Calculated properties

| crystal | symmetry | functional | total magnetic moment per atom [Bohr magnetons per atom] |
|---|---|---|---|
| Fe3Mn | No. 10 | PBE | 1.8 |